SrPdP [P-6m2] was studied in LAK, where its cell volume per atom equals 22.9 A^3/atom.